| Crystal | Theory | Remark | log10 impurity diffusivity [cm^2/s] |
|---|---|---|---|
| Sb dissolved in Ag at 405°C under −0.5 GPa | PBEsol barriers and modes in the five-frequency model | positive pressure is hydrostatic tension | -13.86 |